DFT results

Q: What does r²SCAN shifted to the HSE06 gap give for CaC2O4 (C2/m, monoclinic)?
A: The direct optical absorption onset E_onset at 1 μm⁻¹ is 5.51 eV, the calculated energy difference ΔE (absorption onset minus band gap) is 0.57 eV, the direct optical absorption onset E_onset at 10 μm⁻¹ is 6.34 eV, the direct absorption coefficient at 589 nm is 0.00 per μm and the maximum theoretical PV efficiency for a 0.5-micrometer-thick absorber (direct absorption only) is 0.0 %.

Q: What does r²SCAN shifted to the HSE06 gap give for SbO(AsO4) (C2/c, monoclinic)?
A: The direct optical absorption onset E_onset at 1 μm⁻¹ is 4.48 eV, the calculated energy difference ΔE (absorption onset minus band gap) is 0.48 eV, the direct optical absorption onset E_onset at 10 μm⁻¹ is 5.15 eV, the direct absorption coefficient at 589 nm is 0.00 per μm and the maximum theoretical PV efficiency for a 0.5-micrometer-thick absorber (direct absorption only) is 0.0 %.

Task: estimate the r²SCAN+U shifted to the HSE06 gap result for K17Fe5O16 (Cm).
Answer: direct optical absorption onset E_onset at 1 μm⁻¹ 3.53 eV, calculated energy difference ΔE (absorption onset minus band gap) 0.15 eV, direct optical absorption onset E_onset at 10 μm⁻¹ 4.65 eV, direct absorption coefficient at 589 nm 0.00 per μm and maximum theoretical PV efficiency for a 0.5-micrometer-thick absorber (direct absorption only) 1.0 %

Task: estimate the r²SCAN shifted to the HSE06 gap result for Cs2RbPaF8 (I-4m2, tetragonal).
Answer: direct optical absorption onset E_onset at 1 μm⁻¹ 6.78 eV, calculated energy difference ΔE (absorption onset minus band gap) 0.03 eV, direct optical absorption onset E_onset at 10 μm⁻¹ 6.97 eV, direct absorption coefficient at 589 nm 0.00 per μm and maximum theoretical PV efficiency for a 0.5-micrometer-thick absorber (direct absorption only) 0.0 %

Task: estimate the r²SCAN shifted to the HSE06 gap result for La2SeF4 (R-3m, rhombohedral).
Answer: direct optical absorption onset E_onset at 1 μm⁻¹ 4.27 eV, calculated energy difference ΔE (absorption onset minus band gap) 0.01 eV, direct optical absorption onset E_onset at 10 μm⁻¹ 4.51 eV, direct absorption coefficient at 589 nm 0.00 per μm and maximum theoretical PV efficiency for a 0.5-micrometer-thick absorber (direct absorption only) 0.0 %

Task: estimate the r²SCAN shifted to the HSE06 gap result for thortveitite-type Cd2V2O7.
Answer: direct optical absorption onset E_onset at 1 μm⁻¹ 4.21 eV, calculated energy difference ΔE (absorption onset minus band gap) 0.25 eV, direct optical absorption onset E_onset at 10 μm⁻¹ 4.28 eV, direct absorption coefficient at 589 nm 0.00 per μm and maximum theoretical PV efficiency for a 0.5-micrometer-thick absorber (direct absorption only) 0.0 %

Task: estimate the r²SCAN shifted to the HSE06 gap result for Ba2ThF8 (I4/mmm).
Answer: direct optical absorption onset E_onset at 1 μm⁻¹ 9.21 eV, calculated energy difference ΔE (absorption onset minus band gap) 0.38 eV, direct optical absorption onset E_onset at 10 μm⁻¹ 9.36 eV, direct absorption coefficient at 589 nm 0.00 per μm and maximum theoretical PV efficiency for a 0.5-micrometer-thick absorber (direct absorption only) 0.0 %

Q: What does r²SCAN+U shifted to the HSE06 gap give for Li2NiSn3O8 (R-3m, rhombohedral)?
A: The direct optical absorption onset E_onset at 1 μm⁻¹ is 4.76 eV, the calculated energy difference ΔE (absorption onset minus band gap) is 1.21 eV, the direct optical absorption onset E_onset at 10 μm⁻¹ is 5.23 eV, the direct absorption coefficient at 589 nm is 0.00 per μm and the maximum theoretical PV efficiency for a 0.5-micrometer-thick absorber (direct absorption only) is 0.0 %.

Task: estimate the r²SCAN+rVV10 shifted to the HSE06 gap result for C8H8N8S2Zn (P-1, triclinic).
Answer: direct optical absorption onset E_onset at 1 μm⁻¹ 4.84 eV, calculated energy difference ΔE (absorption onset minus band gap) 0.05 eV, direct optical absorption onset E_onset at 10 μm⁻¹ 5.03 eV, direct absorption coefficient at 589 nm 0.00 per μm and maximum theoretical PV efficiency for a 0.5-micrometer-thick absorber (direct absorption only) 0.0 %

Task: estimate the r²SCAN+rVV10 shifted to the HSE06 gap result for C7H15BrN2O (P21).
Answer: direct optical absorption onset E_onset at 1 μm⁻¹ 6.25 eV, calculated energy difference ΔE (absorption onset minus band gap) 0.07 eV, direct optical absorption onset E_onset at 10 μm⁻¹ 6.36 eV, direct absorption coefficient at 589 nm 0.00 per μm and maximum theoretical PV efficiency for a 0.5-micrometer-thick absorber (direct absorption only) 0.0 %

Task: estimate the r²SCAN+rVV10 shifted to the HSE06 gap result for Ca3PbTe4 (Cmmm, orthorhombic).
Answer: direct optical absorption onset E_onset at 1 μm⁻¹ 3.01 eV, calculated energy difference ΔE (absorption onset minus band gap) 0.32 eV, direct optical absorption onset E_onset at 10 μm⁻¹ 3.32 eV, direct absorption coefficient at 589 nm 0.00 per μm and maximum theoretical PV efficiency for a 0.5-micrometer-thick absorber (direct absorption only) 4.5 %

Q: What does r²SCAN+U shifted to the HSE06 gap give for LiNiInF6 (P42nm, tetragonal)?
A: The direct optical absorption onset E_onset at 1 μm⁻¹ is 6.37 eV, the calculated energy difference ΔE (absorption onset minus band gap) is 0.74 eV, the direct optical absorption onset E_onset at 10 μm⁻¹ is 7.43 eV, the direct absorption coefficient at 589 nm is 0.00 per μm and the maximum theoretical PV efficiency for a 0.5-micrometer-thick absorber (direct absorption only) is 0.0 %.

Task: estimate the r²SCAN+rVV10 shifted to the HSE06 gap result for C8H5BrN4 (P21/c, monoclinic).
Answer: direct optical absorption onset E_onset at 1 μm⁻¹ 4.12 eV, calculated energy difference ΔE (absorption onset minus band gap) 0.15 eV, direct optical absorption onset E_onset at 10 μm⁻¹ 4.26 eV, direct absorption coefficient at 589 nm 0.00 per μm and maximum theoretical PV efficiency for a 0.5-micrometer-thick absorber (direct absorption only) 0.0 %

Task: estimate the r²SCAN+rVV10 shifted to the HSE06 gap result for SiC6N4H8F6 (Cmmm, orthorhombic).
Answer: direct optical absorption onset E_onset at 1 μm⁻¹ 4.98 eV, calculated energy difference ΔE (absorption onset minus band gap) 0.46 eV, direct optical absorption onset E_onset at 10 μm⁻¹ 5.55 eV, direct absorption coefficient at 589 nm 0.00 per μm and maximum theoretical PV efficiency for a 0.5-micrometer-thick absorber (direct absorption only) 0.0 %

Q: What does r²SCAN shifted to the HSE06 gap + SOC give for RbH2ICl8 (P-1, triclinic)?
A: The direct optical absorption onset E_onset at 1 μm⁻¹ is 2.89 eV, the calculated energy difference ΔE (absorption onset minus band gap) is 0.00 eV, the direct optical absorption onset E_onset at 10 μm⁻¹ is 2.89 eV, the direct absorption coefficient at 589 nm is 0.00 per μm and the maximum theoretical PV efficiency for a 0.5-micrometer-thick absorber (direct absorption only) is 5.9 %.

Task: estimate the r²SCAN shifted to the HSE06 gap result for RbEuCr2O8 (C2/m, monoclinic).
Answer: direct optical absorption onset E_onset at 1 μm⁻¹ 3.39 eV, calculated energy difference ΔE (absorption onset minus band gap) 0.04 eV, direct optical absorption onset E_onset at 10 μm⁻¹ 3.93 eV, direct absorption coefficient at 589 nm 0.00 per μm and maximum theoretical PV efficiency for a 0.5-micrometer-thick absorber (direct absorption only) 1.5 %

Q: What does r²SCAN shifted to the HSE06 gap give for KMg6(P3O10)(P2O7)2 (P21/m, monoclinic)?
A: The direct optical absorption onset E_onset at 1 μm⁻¹ is 7.95 eV, the calculated energy difference ΔE (absorption onset minus band gap) is 0.62 eV, the direct optical absorption onset E_onset at 10 μm⁻¹ is 9.28 eV, the direct absorption coefficient at 589 nm is 0.00 per μm and the maximum theoretical PV efficiency for a 0.5-micrometer-thick absorber (direct absorption only) is 0.0 %.

Q: What does r²SCAN shifted to the HSE06 gap give for WTeO6 (P21/c, monoclinic)?
A: The direct optical absorption onset E_onset at 1 μm⁻¹ is 3.88 eV, the calculated energy difference ΔE (absorption onset minus band gap) is 0.54 eV, the direct optical absorption onset E_onset at 10 μm⁻¹ is 4.22 eV, the direct absorption coefficient at 589 nm is 0.00 per μm and the maximum theoretical PV efficiency for a 0.5-micrometer-thick absorber (direct absorption only) is 0.1 %.

Task: estimate the r²SCAN shifted to the HSE06 gap result for SrCd2ZnF8 (P-1, triclinic).
Answer: direct optical absorption onset E_onset at 1 μm⁻¹ 6.50 eV, calculated energy difference ΔE (absorption onset minus band gap) 0.69 eV, direct optical absorption onset E_onset at 10 μm⁻¹ 7.03 eV, direct absorption coefficient at 589 nm 0.00 per μm and maximum theoretical PV efficiency for a 0.5-micrometer-thick absorber (direct absorption only) 0.0 %

Task: estimate the r²SCAN+rVV10 shifted to the HSE06 gap result for C8H8ClCuN2 (P-1, triclinic).
Answer: direct optical absorption onset E_onset at 1 μm⁻¹ 4.48 eV, calculated energy difference ΔE (absorption onset minus band gap) 0.13 eV, direct optical absorption onset E_onset at 10 μm⁻¹ 4.68 eV, direct absorption coefficient at 589 nm 0.00 per μm and maximum theoretical PV efficiency for a 0.5-micrometer-thick absorber (direct absorption only) 0.0 %

Q: What does r²SCAN+rVV10 shifted to the HSE06 gap give for C6H4CsNO3 (P21/c, monoclinic)?
A: The direct optical absorption onset E_onset at 1 μm⁻¹ is 3.82 eV, the calculated energy difference ΔE (absorption onset minus band gap) is 0.05 eV, the direct optical absorption onset E_onset at 10 μm⁻¹ is 3.87 eV, the direct absorption coefficient at 589 nm is 0.00 per μm and the maximum theoretical PV efficiency for a 0.5-micrometer-thick absorber (direct absorption only) is 0.2 %.

Task: estimate the r²SCAN+rVV10 shifted to the HSE06 gap result for La3AsS6 (Cmc21).
Answer: direct optical absorption onset E_onset at 1 μm⁻¹ 2.79 eV, calculated energy difference ΔE (absorption onset minus band gap) 0.17 eV, direct optical absorption onset E_onset at 10 μm⁻¹ 2.98 eV, direct absorption coefficient at 589 nm 0.00 per μm and maximum theoretical PV efficiency for a 0.5-micrometer-thick absorber (direct absorption only) 6.6 %

Task: estimate the r²SCAN shifted to the HSE06 gap result for Sr2HTeF (I-4m2, tetragonal).
Answer: direct optical absorption onset E_onset at 1 μm⁻¹ 3.11 eV, calculated energy difference ΔE (absorption onset minus band gap) 0.37 eV, direct optical absorption onset E_onset at 10 μm⁻¹ 3.97 eV, direct absorption coefficient at 589 nm 0.00 per μm and maximum theoretical PV efficiency for a 0.5-micrometer-thick absorber (direct absorption only) 3.1 %

Task: estimate the r²SCAN+rVV10 shifted to the HSE06 gap result for CuAlCl4 (Pna21).
Answer: direct optical absorption onset E_onset at 1 μm⁻¹ 4.83 eV, calculated energy difference ΔE (absorption onset minus band gap) 0.22 eV, direct optical absorption onset E_onset at 10 μm⁻¹ 6.06 eV, direct absorption coefficient at 589 nm 0.00 per μm and maximum theoretical PV efficiency for a 0.5-micrometer-thick absorber (direct absorption only) 0.0 %